TaV5CrGa in Pmm2, No. 25 by r²SCAN -> mean distance from Ta to its 14 nearest neighbours 2.789 Å
AlTa2W5 in Pm, No. 6 by r²SCAN -> mean distance from Ta to its 14 nearest neighbours 2.951 Å